First-principles data

[r²SCAN+rVV10] KBaGaC6 (potassium barium gallium carbide) [P-3m1, no. 164]: net spin moment = 0.00 μB/atom
[r2SCAN] intermetallic LaNiIn2 [Cmcm, no. 63]: net spin moment = 0.00 μB/atom
[r²SCAN+rVV10] Sr3Bi2Se6 (strontium bismuth selenide) [R-3m, no. 166]: net spin moment = 0.00 μB/atom
[r2SCAN] cubic perovskite strontium metasilicate: net spin moment = 0.00 μB/atom
[r2SCAN] Mg32TeSe25S6 [P3m1, no. 156]: net spin moment = 0.00 μB/atom
[r²SCAN+rVV10] GdSb11As12Te36 [Cm, no. 8] (remark: the magnetic order is undecided): net spin moment = 0.12 μB/atom
[r²SCANh] AuTi15O32 (gold titanium oxide) [C2/m, no. 12] (remark: the magnetic order is undecided): net spin moment = 0.02 μB/atom
[r2SCAN] NiTi7O16 [P-1]: net spin moment = 0.00 μB/atom
[r2SCAN] Cu2MgSnTe4 [I-4]: net spin moment = 0.00 μB/atom
[r²SCAN+U] CsVF3 (cesium vanadium fluoride) [R-3m, no. 166]: net spin moment = 0.00 μB/atom
[revTPSS] NiCd4 [Im-3m]: net spin moment = 0.00 μB/atom
[r2SCAN] titanium(IV) phosphide (Ti3P4) [R-3m, no. 166]: net spin moment = 0.00 μB/atom
[r²SCAN+U] CoBa2SbO6 [C2/m, no. 12]: net spin moment = 0.00 μB/atom
[r²SCAN+U] HgCr2O7 [P21]: net spin moment = 0.00 μB/atom
[vdW-DF3-opt2] Cd3Sb2Br6 [R-3m, no. 166]: net spin moment = 0.00 μB/atom
[r2SCAN] HfZr3O8 (hafnium zirconium oxide) [I-42m, no. 121]: net spin moment = 0.00 μB/atom